{"formula": "V_N–Cl complex near the SiO2/polar GaN interface", "case": "1.3 Å into the GaN from interface 1, the Ga face, (0001), of GaN against SiO2", "xc": "HISS", "remark": "one site in one model; the same calculation in HSE06 missed its lab check", "ε(+2/+1) − E_VBM, GaN [eV]": 2.67, "ε(+1/0) − E_VBM, GaN [eV]": 3.04}